According to r2SCAN+rVV10//rev-vdW-DF2, layer of C adatoms on the (111) surface of Ni (slab area 0.85 × 10⁻¹⁴ cm² per cell) (remark: not checked against measurements; the surface itself rearranges; at best metastable in rev-vdW-DF2; its magnetic state may differ from rev-vdW-DF2's; may be far too high, as forms that rebuild the surface were set aside) has an average formation energy per adsorbate at a coverage of 11.8 nm⁻², relative to gas-phase CH4 and H2 of 1.95 eV.
According to r2SCAN+rVV10, Ti-doped polar orthorhombic HfO2 (Pca2₁) with Ti on 18.8% of cation sites (σ = 0, Hf26Ti6O64 SQS (one configuration), monodomain, direction 1 = longest axis, direction 3 = +P defined from the fluorite structure) (remark: not checked against measurements; uncertain, as one strain is very soft; functionals disagree widely) has a piezoelectric strain constant d33 of -2.9 pm/V.
According to r2SCAN ΔSCF on r2SCAN+rVV10 geometries, an O atom (in C4H10AlO; bonded to C and Al, and to Si of the surface) of reacted AlMe2(OiPr) (split into C4H10AlO (on Co and Si) and CH3 (on Si)) on (111)-oriented CoSi2 with a bare surface ending in the atomic planes Si, Co, Si (coverage 0.91 × 10¹⁴ cm⁻²) (remark: its lab check passed, but had no case like this; other products may be lower) has an O 1s binding energy (referenced to the Fermi level, calibrated to one measured line) of 532.39 eV.
According to transition-state theory on ωB97M-V//r2SCAN+rVV10 with a CCSD(T) cluster correction, the reaction N-AlMeCl* + NH3 → N-AlCl(NH2)* + CH4 (co-reactant's ligand exchange; following N-H* + AlMe2Cl → N-AlMeCl* + CH4; the grafted Al is bonded to one N and two NH2 of the surface) on β-Si3N4(0001) substrate with reactive-site densities of 6.0 NH2/nm² and 6.0 NH/nm² (slab model with a 1.50 nm² lateral cell) (remark: r2SCAN+rVV10 missed its lab check on barriers) has a log10[k(300 °C)/s⁻¹], starting from the adsorbed state of -0.5 and a log10[k(400 °C)/s⁻¹], starting from the adsorbed state of 1.4.
According to transition-state theory on rev-vdW-DF2//r2SCAN+rVV10, MoO2Cl2 adsorbed on a full inhibitor layer of methanesulfonic acid (bound by MeSO3H → CH3SO3* + ½ H2; 5.9 per nm²) on bare Mo(110) (1.54 nm² cell, gas at 10 Pa) (remark: not checked against measurements; with estimated vibrations) has a log10 of the equilibrium site occupancy (fraction of sites) by the intact molecule at 400 °C, neglecting reactions of -9.0.
At the harmonic transition-state theory on RPBE//rev-vdW-DF2 level, *WO2Cl2 + *SiCl3 → *WO2Cl + *SiCl4 on Si-terminated tetragonal-phase WSi2(112) (remark: a lower path, on which other bonds change too, may exist; a much lower path may exist; further bonds break past the saddle) shows a log₁₀(k1/s⁻¹), forward step, per site with θ = 1 for each adsorbed reactant, T = 200 °C of -2.8, a log₁₀(k1/s⁻¹), forward step, per site with θ = 1 for each adsorbed reactant, T = 300 °C of 0.1, a log₁₀(k1/s⁻¹), forward step, per site with θ = 1 for each adsorbed reactant, T = 400 °C of 2.1 and a log10 kb (s⁻¹ per site, unit coverages) at 300 °C of 2.8.
At the scalar-relativistic MP2 level, an isolated pair of neutral Kr and Sb atoms (lowest electronic state found, head-on collision, by centre-of-mass energy) (remark: not checked against measurements) shows a distance of closest approach r0 at E = 1 eV of 2.778 Å, a distance of closest approach r0 at E = 3 eV of 2.314 Å, a distance of closest approach r0 at E = 10 eV of 1.869 Å, a distance of closest approach r0 at E = 30 eV of 1.549 Å, a distance of closest approach r0 at E = 100 eV of 1.213 Å and a distance of closest approach r0 at E = 300 eV of 0.937 Å.
At the transition-state theory on rev-vdW-DF2//r2SCAN+rVV10 level, the reaction O-H* + Hf(MeCp)2Me(OMe) → O-Hf(MeCp)2(OMe)* + CH4 (Hf(MeCp)2Me(OMe) = methoxo(methyl)bis(methylcyclopentadienyl)hafnium) at a full inhibitor layer of trimethoxy(propyl)silane (bound by Si(nPr)(OMe)3 + H* → SiC5H13O2* + CH4O; 2.5 per nm²) on amorphous HfO2 with 6.7 OH per 100 Å² of surface (10 Pa gas pressure, 1.19 nm² cell) (remark: not checked against measurements; from a constrained structure, not a true saddle; one patch of a glass that a learned potential made; the final products' energy is unknown; with estimated vibrations) shows a common logarithm of the net per-site reaction rate in s⁻¹ at 150 °C, competition from other reactions ignored of -54.3, a common logarithm of the net per-site reaction rate in s⁻¹ at 250 °C, competition from other reactions ignored of -44.8 and a common logarithm of the net per-site reaction rate in s⁻¹ at 350 °C, competition from other reactions ignored of -38.4.
According to r2SCAN ΔSCF on r2SCAN+rVV10 geometries, an O atom (bonded to C; 6.2 Å above the adsorbate-free surface's top heavy atom) of intact adsorbed Mo(CO)6 on clean (100) surface of TiN (coverage 0.86 × 10¹⁴ cm⁻²) (remark: not checked against measurements) has an initial-state part of the O 1s shift (relative to O bonded to C in gaseous hexacarbonylmolybdenum, after adding the adsorbate-free surface's work function) of -1.43 eV.
At the r2SCAN level, a Ga atom (bonded to 5 O; to 4 O without the defect; 2.40 Å from the defect) at interstitial H (charge -1; as a hydroxyl; nearest metals Ga at 2.4 Å, Zn at 2.8 Å, In at 2.9 Å, Ga at 3.0 Å and Ga at 3.2 Å) in low-density amorphous InGaZnO4 (5.24 g/cm³) (remark: not checked against measurements; a learned potential made the glass; it may ionize in a larger cell; metals trap two of the electrons, and in HSE06 such forms are almost never as stable as charge +1; includes a lasting rearrangement of the glass; without the cell's charged background, about 0.2 eV higher per unit of positive charge; with the core hole its sign may differ) shows a Ga 1s binding energy shift in the initial-state approximation, relative to the Ga mean in the pristine film of -0.11 eV and an initial-state chemical shift of the Ga 1s XPS binding energy from the same atom's defect-free value of 0.03 eV.
At the harmonic transition-state theory on optB88-vdW//rev-vdW-DF2 level, the elementary step CH2CH* → CH2* + CH* on RhAl(110) with mixed Al/Rh termination (remark: the same calculation in rev-vdW-DF2 missed its lab check on barriers; the saddle has no imaginary mode on a rigid slab) shows a log10(kf/s⁻¹) at 200 °C of -2.7, a log10(kf/s⁻¹) at 300 °C of 0.1, a log10(kf/s⁻¹) at 400 °C of 2.1 and a log10 kb (s⁻¹ per site, unit coverages) at 300 °C of 7.8.
According to PW6B95-D3(BJ)//ωB97X-D3(BJ), the prereaction complex for the ligand exchange TaBr5(g) + Al(C2H5)3(g) → Ta(C2H5)Br4(g) + Al(C2H5)2Br(g) (multiplicity = 1) (remark: not checked against measurements) has a relative enthalpy at 298 K (vs. separated reactants) of -52.6 kJ/mol.
According to PBE0-D3(BJ)//ωB97X-D3(BJ), the gas-phase dissociative ionization e⁻ + SeOF3 → SeOF2⁺ + F + 2 e⁻ (remark: not checked against measurements) has an Eth (thermochemical, 0 K) of 12.68 eV.
According to LAK on r2SCAN geometries, an In atom (bonded to 5 O; 3.94 Å from the defect) at an O vacancy (charge 0; the missing O was bonded to 3 Ga; nearest metals Ga at 1.4 Å, Ga at 1.6 Å, Ga at 3.3 Å, Zn at 3.3 Å and Zn at 3.3 Å) in amorphous In-Ga-Zn oxide (In:Ga:Zn = 1:3:2) (remark: such values missed their lab check, which had only other elements; a learned potential made the glass) has a ¹¹⁵In quadrupolar coupling constant C_Q of -216 MHz.
At the RPBE//r2SCAN+rVV10 level, the reaction Al(PMe3)* + PMe3(g) → Al(PMe3)2* at a top Al atom (originally bonded to 5 F) on amorphous-state AlF3 (periodic surface cell, 1.39 nm² in area) (remark: not checked against measurements; a state may be metastable; one site of one small amorphous model) shows a ΔE_uptake of the ligand of 0.08 eV.
According to ωB97M-V//ωB97X-D3(BJ), gaseous TaO(NH2)2 (name: diamidooxotantalum) has a Ta 5d character of the vertically ionized orbital of 63 %, a Ta 6s character of the vertically ionized orbital of 33 % and a √⟨r²⟩ of the orbital emptied upon vertical ionization of 1.5 Å.